First-principles data

NaLaNiO4 in P4/nmm by r2SCAN+rVV10 => volumetric mass density 5.58 g/cm^3, energy relative to competing phases 127 meV/atom, atomisation energy per atom 5.18 eV atom⁻¹, total density of states (TDOS) at EF 0.17 per eV per atom
K3SbS4 in I-43m by GGA-PBE => volumetric mass density 2.51 g/cm^3, energy relative to competing phases 8 meV/atom, atomisation energy per atom 3.09 eV atom⁻¹
Cs3As in P63/mmc by r2SCAN+rVV10 => volumetric mass density 4.20 g/cm^3, energy relative to competing phases 11 meV/atom, atomisation energy per atom 1.80 eV atom⁻¹
ScCoP in Pnma, spin polarization neglected by r²SCAN => volumetric mass density 5.53 g/cm^3, atomisation energy per atom 5.17 eV atom⁻¹, total density of states (TDOS) at EF 0.747 per eV per atom
TiW2B6 in P63/mmc by GGA-PBE => volumetric mass density 10.19 g/cm^3, energy relative to competing phases 125 meV/atom, atomisation energy per atom 7.07 eV atom⁻¹, total density of states (TDOS) at EF 0.38 per eV per atom
ordered Ba₀.₅Sr₀.₅MoO₃ in P4/mmm by r²SCAN => volumetric mass density 6.56 g/cm^3, energy relative to competing phases -1 meV/atom, atomisation energy per atom 5.85 eV atom⁻¹, total density of states (TDOS) at EF 0.29 per eV per atom
MoSi2-type Ti₂Pd in I4/mmm by r²SCAN => volumetric mass density 7.03 g/cm^3, atomisation energy per atom 4.94 eV atom⁻¹, total density of states (TDOS) at EF 0.58 per eV per atom
Cu2Fe2TeSeS2 in C2 by GGA-PBEsol => volumetric mass density 5.52 g/cm^3, total density of states (TDOS) at EF 0.33 per eV per atom
KLaMg₄As₄ in C2/c by r²SCAN => volumetric mass density 3.81 g/cm^3, atomisation energy per atom 3.35 eV atom⁻¹
Tl₂OsCl₆ in I4/mmm by r2SCAN+rVV10 => volumetric mass density 5.93 g/cm^3, energy relative to competing phases -70 meV/atom, atomisation energy per atom 3.36 eV atom⁻¹
Cu₃Fe₃Ge₂S₁₀ in P1 by r²SCAN => volumetric mass density 3.86 g/cm^3, energy relative to competing phases 69 meV/atom, atomisation energy per atom 3.92 eV atom⁻¹
NiCo₂SiS₄ in I4̄2m by r²SCAN => volumetric mass density 4.05 g/cm^3, atomisation energy per atom 4.34 eV atom⁻¹, total density of states (TDOS) at EF 0.101 per eV per atom